Computed values

1. MnSnF6 (P-1), on the lattice of CuSnF6: hybrid DFT (HSE06) magnetic moment per atom 0.6 μB per atom